Task: estimate the LAK result for Pd (palladium) (-1.5% (111) biaxial strain).
Answer: DOS within ~0.2 eV of EF 2.250 states/eV per atom, mean magnitude of the group velocity on the Fermi surface 2.675 10⁵ m/s, strain-induced change in total energy 4.248 meV/atom and average in-plane stress (tensile positive) -3.015 GPa

Q: What does SCAN give for CsCl-type indium(II) telluride (at 6 gigapascals)?
A: The DOS within ~0.2 eV of EF is 0.576 states/eV per atom and the mean magnitude of the group velocity on the Fermi surface is 8.672 10⁵ m/s.

Task: estimate the LAK result for ZnNiCoZr (F222).
Answer: DOS within ~0.2 eV of EF 0.500 states/eV per atom and mean magnitude of the group velocity on the Fermi surface 3.884 10⁵ m/s

Task: estimate the OFR2 result for BiAlSe (Cmc21).
Answer: DOS within ~0.2 eV of EF 0.162 states/eV per atom

Task: estimate the r2SCAN result for NbBi2SrO6 (R3).
Answer: DOS within ~0.2 eV of EF 0.250 states/eV per atom

Q: What does WC give for Pt7Mn (Cmmm)?
A: The DOS within ~0.2 eV of EF is 1.211 states/eV per atom, the DOS spin polarization near EF is 22.18 % and the largest on-site spin moment is 3.628 μB.

Q: What does r2SCAN give for Al3AgBa (I4mm)?
A: The DOS within ~0.2 eV of EF is 0.424 states/eV per atom, the G_Hill is 35.13 GPa, the E_Hill is 87.34 GPa, the C11 is 107.0 GPa, the C12 is 16.92 GPa and the C13 is 44.90 GPa.

Q: What does r2SCAN give for Cu3CoTi4 (I4mm) (-1.6% (001) biaxial strain)?
A: The DOS within ~0.2 eV of EF is 0.731 states/eV per atom, the strain-induced change in total energy is 3.187 meV/atom and the average in-plane stress (tensile positive) is -2.329 GPa.

Q: What does r²SCAN+SOC give for ZnPd6Ta (P4/mmm) (at 6 gigapascals) (remark: doubtful)?
A: The DOS within ~0.2 eV of EF is 0.357 states/eV per atom.

Q: What does optPBE-vdW give for RhCoF6 (R-3)?
A: The DOS within ~0.2 eV of EF is 0.703 states/eV per atom, the DOS spin polarization near EF is -74.79 % and the largest on-site spin moment is 2.866 μB.

Q: What does WC give for Pb2AgPdCa (I-4m2)?
A: The DOS within ~0.2 eV of EF is 0.488 states/eV per atom.

Q: What does LDA give for AuNi6Ir (P4/mmm)?
A: The DOS within ~0.2 eV of EF is 1.753 states/eV per atom, the DOS spin polarization near EF is -17.16 % and the largest on-site spin moment is 0.404 μB.

Q: What does vdW-DF give for Nb3B4 (Immm) (+2.4% (010) biaxial strain)?
A: The DOS within ~0.2 eV of EF is 0.303 states/eV per atom.

Task: estimate the HSE06 result for LaCaSe2 (P4/mmm) (-0.75% (001) biaxial strain).
Answer: DOS within ~0.2 eV of EF 0.252 states/eV per atom, mean magnitude of the group velocity on the Fermi surface 8.936 10⁵ m/s, strain-induced change in total energy 1.671 meV/atom and average in-plane stress (tensile positive) -1.337 GPa

Task: estimate the HSE06 result for Pd2V (Immm) (-1% (010) biaxial strain).
Answer: DOS within ~0.2 eV of EF 0.603 states/eV per atom, mean magnitude of the group velocity on the Fermi surface 5.577 10⁵ m/s, strain-induced change in total energy 1.818 meV/atom and average in-plane stress (tensile positive) -2.123 GPa

Task: estimate the PBEsol result for PbCo3 (Cmcm).
Answer: DOS within ~0.2 eV of EF 0.913 states/eV per atom, DOS spin polarization near EF -37.70 %, G_Hill 31.48 GPa, E_Hill 87.79 GPa, largest on-site spin moment 1.605 μB and ν_VRH 0.394

Task: estimate the mBEEF result for TiV2Si2C5 (P3m1) (-0.5% (0001) biaxial strain) (remark: doubtful: the average over energy may be far from the value at the Fermi level itself, and can even change the other way).
Answer: DOS within ~0.2 eV of EF 0.376 states/eV per atom

Task: estimate the r2SCAN result for In2B3N3P2 (I-4m2).
Answer: DOS within ~0.2 eV of EF 0.284 states/eV per atom

Task: estimate the rSCAN result for PbO2 (Fm-3m).
Answer: DOS within ~0.2 eV of EF 0.250 states/eV per atom and mean magnitude of the group velocity on the Fermi surface 2.117 10⁵ m/s

Q: What does rMS-RPBEl give for Nb2Ta5 (I4/mmm) (-4.5% biaxial strain parallel to (001), zero out-of-plane strain)?
A: The DOS within ~0.2 eV of EF is 1.248 states/eV per atom.

Q: What does PBEsol give for AlAu7 (Fm-3m)?
A: The DOS within ~0.2 eV of EF is 0.301 states/eV per atom.

Q: What does BEEF-vdW give for CuUSb2 (P4/nmm)?
A: The DOS within ~0.2 eV of EF is 1.398 states/eV per atom, the DOS spin polarization near EF is 84.03 % and the largest on-site spin moment is 2.480 μB.

Q: What does vdW-DF2 give for MoPt4Ni3 (I4/mmm) (at 6 GPa)?
A: The DOS within ~0.2 eV of EF is 1.265 states/eV per atom.

Task: estimate the HSE03 result for Al5CuNi2 (Imm2).
Answer: DOS within ~0.2 eV of EF 0.323 states/eV per atom